DFT results

r2SCAN+rVV10//rev-vdW-DF2 predicts that the reaction Ru(acac)3(g) + 9 Zn(C2H5)2(g) → Ru(s) + 9 Zn(g) + 45/2 C2H4(g) + 6 CO(g) + 21/2 H2(g) (acac: acetylacetonate) (remark: this method missed its lab check, putting depositions too far uphill) has a ΔE_rxn (electronic) of 35.46 eV, a reaction Gibbs energy at 200 °C with all gaseous species at partial pressures of 1 bar of 7.61 eV, a reaction Gibbs energy at 300 °C with all gaseous species at partial pressures of 1 bar of 2.56 eV and a reaction Gibbs energy at 400 °C with all gaseous species at partial pressures of 1 bar of -2.45 eV.
RPBE//rev-vdW-DF2 predicts that the reaction Rh(C2H4)2(acac)(g) + 9/2 CH3OH(g) → Rh(s) + Hacac(g) + 9/2 HCHO(g) + 4 CH4(g) (Hacac: acetylacetone (enol), acac: acetylacetonate) (remark: this method missed its lab check, putting depositions too far uphill) has a ΔE_rxn (electronic) of -0.29 eV, a reaction Gibbs energy at 200 °C with all gaseous species at partial pressures of 1 bar of -3.54 eV, a reaction Gibbs energy at 300 °C with all gaseous species at partial pressures of 1 bar of -4.08 eV and a reaction Gibbs energy at 400 °C with all gaseous species at partial pressures of 1 bar of -4.62 eV.
RPBE//rev-vdW-DF2 predicts that the reaction MoCl4(g) + N2H4(g) → Mo(s) + N2(g) + 4 HCl(g) (remark: this method missed its lab check, putting depositions too far uphill) has a ΔE_rxn (electronic) of 0.29 eV, a reaction Gibbs energy at 200 °C with all gaseous species at partial pressures of 1 bar of -1.95 eV, a reaction Gibbs energy at 300 °C with all gaseous species at partial pressures of 1 bar of -2.32 eV and a reaction Gibbs energy at 400 °C with all gaseous species at partial pressures of 1 bar of -2.70 eV.
RPBE//rev-vdW-DF2 gives the reaction Ir(C2H4)2(acac)(g) + AlH3(N(CH3)3)(g) → Ir(s) + AlH2(acac)(g) + N(CH3)3(g) + 2 C2H4(g) + 1/2 H2(g) (acac: acetylacetonate) (remark: this method missed its lab check, putting depositions too far uphill) a ΔE_rxn (electronic) of -1.85 eV, a reaction Gibbs energy at 200 °C with all gaseous species at partial pressures of 1 bar of -3.84 eV, a reaction Gibbs energy at 300 °C with all gaseous species at partial pressures of 1 bar of -4.21 eV and a reaction Gibbs energy at 400 °C with all gaseous species at partial pressures of 1 bar of -4.59 eV.
rev-vdW-DF2 predicts that Ti(C₆H₆)₂(g) + 4 SiHCl₃(g) → TiSi₂(s) + 2 C₆H₆(g) + 2 SiCl₄(g) + 4 HCl(g) (remark: this method missed its lab check, putting depositions too far uphill) has a ΔE_rxn (electronic) of 1.40 eV, a reaction Gibbs energy at 200 °C with all gaseous species at partial pressures of 1 bar of -0.31 eV, a reaction Gibbs energy at 300 °C with all gaseous species at partial pressures of 1 bar of -0.66 eV and a reaction Gibbs energy at 400 °C with all gaseous species at partial pressures of 1 bar of -1.00 eV.